Sr2PtO2S2 (space group Imm2), at 9 GPa by GGA-PBE → maximum distance from O to its first-shell neighbors 2.035 Å, volumetric change -8.622 %
ordered Sn0.5Si0.5O2 (space group No. 65), (001) biaxial strain, ε = -3% by GGA-PBEsol → maximum distance from O to its first-shell neighbors 2.223 Å, ε_⊥ (normal to the (001) plane) 2.253 %
Lu2Si2O7 (space group C2/m), +2.4% uniaxial strain along [100] by GGA-PBEsol → maximum distance from O to its first-shell neighbors 1.647 Å, average transverse strain -0.802 %
ordered Ge0.5Si0.5O2 (space group No. 5), (001) biaxial strain, ε = -0.75% by GGA-PBE → maximum distance from O to its first-shell neighbors 1.757 Å, ε_⊥ (normal to the (001) plane) 0.187 %
ScCu2InO4 (space group No. 12), (100) biaxial strain, ε = +1.2% by GGA-PBEsol → maximum distance from O to its first-shell neighbors 1.822 Å, ε_⊥ (normal to the (100) plane) -0.771 %
MgSnO2 (space group No. 6), pressure: 7.5 GPa by PBE+D3(BJ) → maximum distance from O to its first-shell neighbors 2.279 Å, volumetric change -12.44 %
ordered Hf0.5Ti0.5O2 (space group No. 7) by GGA-PBE (remark: doubtful: the result may have an error that comes from the set-up or the analysis) → maximum distance from O to its first-shell neighbors 2.181 Å
Cu2CdSnO4 (space group No. 12), (001) biaxial strain, ε = -2% by GGA-PBEsol → maximum distance from O to its first-shell neighbors 2.254 Å, ε_⊥ (normal to the (001) plane) 2.221 %
ordered Al0.5Ga1.5O3 (space group No. 8), (001) biaxial strain, ε = +0.75% by GGA-PBEsol → maximum distance from O to its first-shell neighbors 2.079 Å, ε_⊥ (normal to the (001) plane) -0.458 %
YScTa2O8 (space group No. 5), (001) biaxial strain, ε = +0.5% by GGA-PBE → maximum distance from O to its first-shell neighbors 1.973 Å, ε_⊥ (normal to the (001) plane) -0.454 %
scandium orthoaluminate (space group No. 8), (100) biaxial strain, ε = -1% by GGA-PBE → maximum distance from O to its first-shell neighbors 2.160 Å, ε_⊥ (normal to the (100) plane) 1.069 %
ordered Ta0.5Nb0.5O2 (space group No. 47), pressure: 9 GPa by r²SCAN → maximum distance from O to its first-shell neighbors 2.076 Å, volumetric change -3.122 %
Hf3SiO8 (space group No. 10), pressure: 12 GPa by GGA-PBEsol → maximum distance from O to its first-shell neighbors 2.062 Å, volumetric change -4.747 %
M'-yttrium orthotantalate, -0.5% uniaxial deformation along [010] by GGA-PBE → maximum distance from O to its first-shell neighbors 2.000 Å, average transverse strain 0.101 %
gold sesquioxide (space group No. 43), pressure: 2 GPa by GGA-PBEsol → maximum distance from O to its first-shell neighbors 2.055 Å, volumetric change -2.119 %
ordered Zr0.25Ti0.75O2 (space group No. 21), (100) biaxial strain, ε = -2.4% by GGA-PBEsol → maximum distance from O to its first-shell neighbors 2.094 Å, ε_⊥ (normal to the (100) plane) 2.768 %
Na2PtO2 (space group Immm), +2.4% biaxial strain in the (001) plane by GGA-PBE → maximum distance from O to its first-shell neighbors 2.082 Å, ε_⊥ (normal to the (001) plane) -1.538 %
dilithium metasilicate (space group No. 36), (001) biaxial strain, ε = -2.4% by r²SCAN → maximum distance from O to its first-shell neighbors 1.685 Å, ε_⊥ (normal to the (001) plane) 1.701 %
ordered Hf0.5Ti0.5VO4 (space group No. 6), (010) biaxial strain, ε = +2.4% by GGA-PBEsol → maximum distance from O to its first-shell neighbors 2.122 Å
TiWO5 (space group Amm2), -1.2% biaxial strain in the (001) plane by r²SCAN → maximum distance from O to its first-shell neighbors 2.032 Å, ε_⊥ (normal to the (001) plane) 0.882 %
BaSrZrTiO6 (space group Pmm2), -0.8% uniaxial strain along [001] by GGA-PBEsol → maximum distance from O to its first-shell neighbors 2.085 Å, average transverse strain 0.221 %
LaScTiBiO6 (space group No. 6), pressure: 2 GPa by GGA-PBEsol → maximum distance from O to its first-shell neighbors 2.200 Å, volumetric change -1.816 %
W2SO9 (space group No. 65) by GGA-PBE → maximum distance from O to its first-shell neighbors 1.918 Å
HfVO4 (space group No. 7), (001) biaxial strain, ε = -3% by r²SCAN → maximum distance from O to its first-shell neighbors 2.238 Å, ε_⊥ (normal to the (001) plane) 2.831 %
CsCuO2 (space group No. 63), (001) biaxial strain, ε = +1.5% by GGA-PBEsol → maximum distance from O to its first-shell neighbors 1.827 Å, ε_⊥ (normal to the (001) plane) -0.342 %
ditantalum pentoxide (space group No. 25) by r²SCAN → maximum distance from O to its first-shell neighbors 2.144 Å
HfMoO5 (space group No. 5), pressure: 2 GPa by GGA-PBEsol → maximum distance from O to its first-shell neighbors 2.171 Å, volumetric change -1.788 %
lanarkite-type lead oxymolybdate, -2% uniaxial deformation along [010] by r²SCAN → maximum distance from O to its first-shell neighbors 2.309 Å, average transverse strain 0.578 %
Sr2WO5 (space group No. 62), (001) biaxial strain, ε = +1% by GGA-PBE → maximum distance from O to its first-shell neighbors 2.095 Å, ε_⊥ (normal to the (001) plane) -0.783 %
KLiMn3O6 (space group No. 5), pressure: 4 GPa by GGA-PBEsol → maximum distance from O to its first-shell neighbors 2.146 Å, volumetric change -5.237 %
ordered Hf0.5Zr0.5O2 (space group No. 7), (001) biaxial strain, ε = -1.5% by r²SCAN → maximum distance from O to its first-shell neighbors 2.248 Å, ε_⊥ (normal to the (001) plane) 0.971 %
WVO4 (space group Cmmm), -0.5% biaxial strain in the (010) plane by GGA-PBE → maximum distance from O to its first-shell neighbors 2.025 Å, ε_⊥ (normal to the (010) plane) 0.189 %